{"compound": "silicon", "system": "defect pair of a substitutional As impurity and a substitutional Pt impurity, charge -1, spin 1, about C3v symmetry, nucleus: Si with 4 Si at 2.35 to 2.36 Å, 5.99 Å from the atom with the most spin, mean of 3 alike", "method": "r2SCAN on HSE06 geometries", "remark": "the ground state is unsure; sensitive to the k-mesh; rough, as it's sensitive to the k-mesh; the isotropic part lacks core polarization", "A_iso(²⁹Si) [MHz]": -6.40, "b(²⁹Si) (A∥ = a + 2b) [MHz]": -0.94}